- tetragonal Sr2Ni3CuAs4 (space group P-4m2): r2SCAN meta-GGA number of electrons in occupied 3d states per Ni atom 8.9, centroid of the occupied Ni 3d PDOS (E_F = 0) -1.87 eV, number of electrons in occupied 3d states per Cu atom 9.8, centroid of the occupied Cu 3d PDOS (E_F = 0) -3.13 eV, number of electrons in occupied 4s states per As atom 1.7, centroid of the occupied As 4s PDOS (E_F = 0) -11.38 eV
- Ba2InBiO (space group P21/m): r2SCAN+rVV10 m_h* along b 0.35 m0, hole effective mass at 16° from the normal to the bc plane 0.39 m0, valence-band hole effective mass at an angle of 16° to c 1.7 m0
- orthorhombic NaP5 (space group Pnma): r2SCAN meta-GGA energy above hull (E_hull) 10 meV per atom, cohesive energy (E_coh) 3.25 eV per atom, mass per unit volume 2.33 g cm⁻³
- orthorhombic Fe6BC (space group Pmc21): r2SCAN with spin–orbit coupling magnetocrystalline anisotropy coefficient 0.49 MJ/m³, magnetocrystalline anisotropy (MCA) 0.040 meV per magnetic atom, μ₀H_a 0.59 T, dimensionless magnetic hardness (κ) 0.37, theoretical maximum energy product 714 kJ/m³, spin magnetization 2.11 T
- cubic Cr3B7O13I boracite: r2SCAN+U electron effective mass m* 29.00 m0
- trigonal Ni2InS3 (space group P-3m1): HSE06 hybrid DFT calculated energy band gap 0.0 eV
- CaY5In3 (space group P63/mcm): r2SCAN meta-GGA electric field gradient (EFG) V_zz at calcium nuclei -0.48 ×10²¹ V/m², quadrupole asymmetry parameter for calcium 0.00, absolute value of eQV_zz/h at the calcium nucleus 0.477 MHz, highest NQR transition frequency for Ca 0.102 MHz, electric field gradient (EFG) V_zz at indium nuclei 3.29 ×10²¹ V/m², quadrupole asymmetry parameter for indium 0.40
- Hf2RuSi2 (space group C2/m): r2SCAN meta-GGA imaginary part of the interband dielectric function at 3 eV 15, imaginary part of the interband dielectric function at 5 eV 10
- monoclinic UTiF7 (space group P21): HSE06 hybrid DFT maximum magnitude of the atomic-sphere moment μ(U) 1.69 μB, maximum magnitude of the atomic-sphere moment μ(Ti) 0.70 μB
- monoclinic Nb2PdSi2 (space group C2/m): r2SCAN meta-GGA bulk modulus K 199 GPa
- monoclinic NiRh4Ir2Pt2 (space group C2/m): r2SCAN meta-GGA modulus of the Ni atomic spin moment with SO coupling 0.85 μB, modulus of the Rh atomic spin moment with SO coupling 0.19 μB
- tetragonal Sr10MgRu4O20 (space group I4/m): r2SCAN meta-GGA average Sr Bader charge 1.60 e, average Mg Bader charge 1.75 e, average Ru Bader charge 1.96 e, average O Bader charge -1.28 e